Calculated properties

We ran r2SCAN on an O atom (bonded to 1 In and 2 Zn; 3.52 Å from the defect) at an O vacancy (charge +2; the missing O was bonded to 1 In, 1 Ga and 1 Zn; nearest metals In at 2.4 Å, Zn at 2.5 Å, Ga at 3.0 Å, Ga at 3.4 Å and Zn at 3.8 Å) in InGaZnO4 (amorphous, low density, 4.75 g/cm³) (remark: not checked against measurements; a learned potential made the glass; includes a lasting rearrangement of the glass; without the cell's charged background, about 0.2 eV higher per unit of positive charge; with the core hole its sign may differ) and found that its initial-state O 1s core-level shift (CLS) from the mean O binding energy in the defect-free film is -0.44 eV and its initial-state chemical shift of the O 1s XPS binding energy from the same atom's defect-free value is 0.19 eV.